Calculated properties

1. F7FeTlZr in Cmcm: PBE+U net magnetic moment μ 0.4 μB per atom
2. Co2Ni3Tb in Cmmm, -1% biaxial strain in the (100) plane: DFT-PBEsol net magnetic moment μ 1.6 μB per atom
3. LaNi3Ga2 in P-62m: DFT-PBE net magnetic moment μ 0.0 μB per atom
4. MoS4V in P-6m2, +0.5% biaxial strain in the (0001) plane: rev-vdW-DF2 net magnetic moment μ 0.1 μB per atom
5. ordered TiAl0.5Ga0.5O3 in R3, +3% biaxial strain in the (0001) plane: vdW-DF-cx net magnetic moment μ 0.2 μB per atom
6. Na4Mn4PAs3 in Pmm2, spins ferromagnetic: DFT-PBEsol net magnetic moment μ 0.5 μB per atom
7. AlBi2FeO6 in R3, +6.75% shear strain between [1-100] and [0001]: SCAN net magnetic moment μ 0.5 μB per atom
8. S8Sn3V in P2/m, -0.8% uniaxial strain along [010]: DFT-r2SCAN net magnetic moment μ 0.1 μB per atom
9. CrKLaO3 in C2, +2.4% biaxial strain in the (001) plane: DFT-r2SCAN net magnetic moment μ 0.0 μB per atom
10. B6Co21Ti2 in Fm-3m: rVV10 net magnetic moment μ 0.7 μB per atom
11. Fe3La2Ru3Si4 in P2/m: DFT-r2SCAN net magnetic moment μ 0.4 μB per atom
12. AsMn in P6_3/mmc, started as wurtzite: DFT (LDA) (remark: not the ground state) net magnetic moment μ 1.2 μB per atom [measured: saturation moment per atom = 1.7 μB (NiAs type)]
13. Rb4VO4 in P-1: DFT-r2SCAN net magnetic moment μ 0.1 μB per atom
14. F4KNaNi in Fmm2, +2% biaxial strain in the (110) plane: DFT-r2SCAN net magnetic moment μ 0.0 μB per atom
15. Pb2RuTaO6 in Fm-3m, at 4 GPa: DFT-r2SCAN net magnetic moment μ 0.1 μB per atom
16. Fe2Na2Nb4O13 in C2/m: PBE+U net magnetic moment μ 0.0 μB per atom
17. MgO6Sb2V in R3: PBE+U net magnetic moment μ 0.1 μB per atom
18. Co7Rh in Amm2: DFT-PBEsol net magnetic moment μ 1.5 μB per atom
19. ReS4Ti in P-6m2, on the lattice of TiReSe4: DFT (LDA) net magnetic moment μ 0.0 μB per atom
20. O4TaTi in Cmmm: DFT-r2SCAN net magnetic moment μ 0.1 μB per atom
21. AuO8V3 in P2_1/m: PBE+U net magnetic moment μ 0.0 μB per atom
22. MnFe2Pt4Ni5 in P4mm: DFT-r2SCAN net magnetic moment μ 1.3 μB per atom
23. half-Heusler MnNiSb in F-43m, at 15 GPa: DFT-PBEsol net magnetic moment μ 1.3 μB per atom [measured: MnNiSb (C1b, F-43m) at ambient pressure: saturation moment per atom = 1.34 μB]
24. NbMoO5 in Amm2: DFT-PBEsol net magnetic moment μ 0.1 μB per atom
25. Co2Nb in P6_422, at 4.5 GPa: DFT-PBE net magnetic moment μ 0.1 μB per atom
26. HfMnO6Sr2 in P4/mmm, on the lattice of Sr2HfTiO6: DFT-PBE net magnetic moment μ 0.3 μB per atom
27. CuFe6Sn4 in R-3m: DFT-r2SCAN net magnetic moment μ 1.3 μB per atom
28. magnetite (Fe3O4) in Fd-3m: WC net magnetic moment μ 0.6 μB per atom [measured: saturation moment per atom = 0.586 μB (inverse spinel, low temperature)]
29. Co4Fe7Ni3 in P4/mmm: DFT-PBE net magnetic moment μ 2.0 μB per atom
30. Co2Pd in P-3m1: PW91 net magnetic moment μ 1.2 μB per atom
31. FeNiSn2 in P6/mmm: PW91 net magnetic moment μ 0.5 μB per atom
32. NbS8VW2 in P3m1, +2.25% biaxial strain in the (0001) plane: DFT-PBE net magnetic moment μ 0.1 μB per atom